Formula & Space group & Case & Method & Mean atomic volume [A^3/atom] \\
\hline
ZrPtS4 & P2/m, monoclinic & - & PET-OMAD-S+D3(BJ) (machine-learned potential) & 18.3 \\
Co2Ni2SiGe & P-6m2, hexagonal & at 4 GPa & PBE & 11.1 \\